{"compound": "monoclinic RuSnSe(010) surface", "space_group": "#14", "system": "film thickness 9.4 Å", "method": "DFT (r2SCAN)", "E_vac − E_F [eV]": 4.54}
{"compound": "YSn3", "system": "(111) surface slab, roughly 11 Å in thickness, outermost Sn sites occupied by Pd", "method": "AM05", "E_vac − E_F [eV]": 2.65}
{"compound": "monoclinic Ag2Al(100) surface", "space_group": "#12", "system": "film thickness 19.8 Å", "method": "hybrid DFT (HSE06)", "E_vac − E_F [eV]": 4.16}
{"compound": "Cu2Sn3", "system": "(0001) film, about 13 Å thick, with Sb for the outermost Sn", "method": "hybrid DFT (HSE06)", "remark": "doubtful", "E_vac − E_F [eV]": 4.75}
{"compound": "trigonal RuAgCu2(11-20) surface", "space_group": "#156", "system": "film thickness 4.0 Å", "method": "BEEF-vdW", "E_vac − E_F [eV]": 4.56}
{"compound": "CeCu2Si2", "system": "(100) film, about 8 Å thick", "method": "HSE12s", "E_vac − E_F [eV]": 3.95}
{"compound": "Zr2O", "system": "(010) surface slab, roughly 8 Å in thickness, outermost Zr sites occupied by Sn", "method": "PBEsol+U", "E_vac − E_F [eV]": 4.19}
{"compound": "Co2Pt2Ni3", "space_group": "C2/m", "system": "(100) surface, 8.0 Å film", "method": "DFT (r2SCAN)", "E_vac − E_F [eV]": 4.53}
{"compound": "HfZrBiSb", "system": "(11-20) surface slab, roughly 10 Å in thickness, outermost Bi sites occupied by As", "method": "hybrid DFT (HSE06)", "E_vac − E_F [eV]": 3.92}
{"compound": "Ba9Ga4", "space_group": "I4/m", "system": "(001) surface, 8.4 Å film", "method": "HISS", "E_vac − E_F [eV]": 2.41}
{"compound": "Co2Te2ClBr", "space_group": "Pmm2", "system": "sheet, 2 layers", "method": "hybrid DFT (HSE06)", "remark": "doubtful", "E_vac − E_F [eV]": 6.90}
{"compound": "monoclinic Sc6Sb5Se(010) surface", "space_group": "#12", "system": "film thickness 6.1 Å", "method": "DFT-PBEsol", "E_vac − E_F [eV]": 4.30}
{"compound": "MgRh4Se8", "space_group": "F-43m", "system": "(001) surface, 5.2 Å film", "method": "DFT (r2SCAN)", "E_vac − E_F [eV]": 5.09}
{"compound": "tetragonal SrCo2Sb2(101) surface", "space_group": "#139", "system": "film thickness 8.0 Å", "method": "hybrid DFT (HSE06)", "remark": "doubtful", "E_vac − E_F [eV]": 4.94}
{"compound": "tetragonal Mg2Pd(101) surface", "space_group": "#140", "system": "film thickness 6.3 Å", "method": "MS-PBEl", "E_vac − E_F [eV]": 3.78}
{"compound": "PtZn3", "space_group": "I4/mmm", "system": "(100) surface, 5.6 Å film", "method": "r2SCAN+SOC", "E_vac − E_F [eV]": 4.52}
{"compound": "LaSb2", "space_group": "P21/c", "system": "(010) surface, 3.6 Å film", "method": "DFT (r2SCAN)", "E_vac − E_F [eV]": 3.44}
{"compound": "tetragonal Ta4Ru(100) surface", "space_group": "#87", "system": "film thickness 3.6 Å", "method": "HSE12s", "E_vac − E_F [eV]": 4.04}
{"compound": "tetragonal Ir4Cu(101) surface", "space_group": "#87", "system": "film thickness 9.6 Å", "method": "DFT-PBEsol", "E_vac − E_F [eV]": 4.95}
{"compound": "monoclinic Co3PdNi6(010) surface", "space_group": "#11", "system": "film thickness 3.5 Å", "method": "DFT-PBEsol", "E_vac − E_F [eV]": 4.98}
{"compound": "rhombohedral CuInSn(11-20) surface", "space_group": "#166", "system": "film thickness 6.7 Å", "method": "DFT-PBEsol", "E_vac − E_F [eV]": 4.31}
{"compound": "hexagonal CaAuAl(10-10) surface", "space_group": "#189", "system": "film thickness 12.3 Å", "method": "DFT-PBEsol", "E_vac − E_F [eV]": 2.88}
{"compound": "Pd(311) surface", "system": "film thickness 5.8 Å", "method": "DFT-PBEsol", "E_vac − E_F [eV]": 5.06, "expt.": "Pd (fcc, Fm-3m): work function 5.12 eV"}
{"compound": "trigonal HfTaN2(10-10) surface", "space_group": "#164", "system": "film thickness 5.2 Å", "method": "DFT (r2SCAN)", "E_vac − E_F [eV]": 4.26}